Calculated properties

compound	symmetry	case	theory	remark	result
ferberite (ferrous tungstate)	P2/c	(001) surface plane, film thickness 4.9 Å	PET-OMat-S (machine-learned potential)	-	surface energy 0.87 J/m2
NiTa2F12	P-1	-	rVV10	-	computed band gap 2.01 eV
TiSnPtS4Se2	Cm	-	PET-OMat-S+D3(BJ) (machine-learned potential)	doubtful: it relaxed to a cell whose proportions differ from the given one's by over 8%	volume 20.1 Å³/atom
RuIrNi2Al4(11-20) surface	R-3m	film thickness 8.3 Å	PBEsol	-	work function 4.96 eV
PtPd2Ni9	P4/mmm	Zn_{Pt} center, 1 out of 4	r2SCAN	-	density of states within about 0.4 eV of the Fermi level 1.074 states/eV per atom; spin polarisation near the Fermi level -72.40 %; net spin moment of the cell 31.28 μB; largest spin moment on one atom 0.869 μB
Fe4Pt5Ni	P4/mmm	-	BLYP	-	density of states within about 0.4 eV of the Fermi level 0.949 states/eV per atom; spin polarisation near the Fermi level -39.67 %; largest spin moment on one atom 2.927 μB
Cd3Hg2ZnSe6	Pm	In_{Hg} center (site 2 of 2), 1 out of 4	r²SCAN+D3(BJ)+SOC	-	computed widest gap near the Fermi level 0.302 eV; computed gap between filled and empty levels 0.000 eV
SnGe5	P3m1	V_{Ge}× center (site 2 of 10), 48-atom cell, Sn-rich growth conditions	r2SCAN	-	formation energy 2.56 eV
BaCaCdSb2	Cmc21	-	HSE06	-	computed widest gap near the Fermi level 0.791 eV; computed gap between filled and empty levels 0.791 eV
Cu2SiS3(110) surface	Cmc2_1	film thickness 10.9 Å	HISS	-	electron affinity 3.46 eV
Ca2LaNbO6	R3	-	HSE06	-	computed widest gap near the Fermi level 5.346 eV; computed gap between filled and empty levels 5.346 eV
FrInO2	I-42d	V_{O}× center, 32-atom supercell, elemental reference states	r2SCAN	-	formation energy 3.19 eV
Ba2Ir3O8	C2/m	N_{O} center (site 2 of 3), 1 out of 16	r2SCAN	doubtful: the average over energy may be far from the value at the Fermi level itself, and can even change the other way	density of states within about 0.4 eV of the Fermi level 0.426 states/eV per atom
LaRu2GeP(100) surface	I4mm	film thickness 6.2 Å	PBEsol	-	work function 4.06 eV
BaPd4Bi2	P4_2/mnm	-	PBEsol	-	density of states within about 0.4 eV of the Fermi level 0.562 states/eV per atom
AlGaTe5	P1	-	r²SCAN+D3(BJ)	-	volume 32.3 Å³/atom
MgO2 (magnesium dioxide)	Pa-3	B_{O} center, dopant: B, 6.25%	PBEsol	-	net spin moment of the cell 1 μB; largest spin moment on one atom 0.105 μB
HfTaIr6	Fm-3m	-	r2SCAN	-	transverse speed of sound in a polycrystal 3.098 km/s; elastic Debye temperature 414.4 K
HgZn2CdS4	Pm	-	PET-MAD-S 1.6+D3(BJ) (machine-learned potential)	-	volume 22.1 Å³/atom
Au5Cu(010) surface	Amm2	film thickness 4.3 Å	r2SCAN	-	work function 5.12 eV
Ga2Al5Sb7	R3m	-	PET-OMat-S (machine-learned potential)	-	formation energy -0.15 eV/atom
Ba2ZnAl2(010) surface	Immm	film thickness 6.8 Å	r2SCAN	doubtful: it includes the strain energy of another functional's geometry	surface energy 0.68 J/m2
CuAu-ordered CuInS2	P-4m2	Fe substituting for In, 1 in 8	BEEF-vdW	doubtful: the moment doesn't fit the electron count, so bands are partly filled on this k-mesh	net spin moment of the cell 4.734 μB; largest spin moment on one atom 3.382 μB
Mg2RuIrZn2	Pm	-	PBEsol+DMFT	-	largest lasting moment of a d shell in the paramagnet 0.354 μB; largest instantaneous moment of a d shell 1.397 μB; mass enhancement of the quasiparticles 1.359